Computed values

We ran PET-OMat-S (machine-learned potential) on Ru4Co [R-3m] and found that its elastic constant C44 is 130.9 GPa, its Poisson's ratio (Hill average) is 0.254, its longitudinal speed of sound in a polycrystal is 6.274 km/s, its transverse speed of sound in a polycrystal is 3.603 km/s and its elastic Debye temperature is 502.8 K.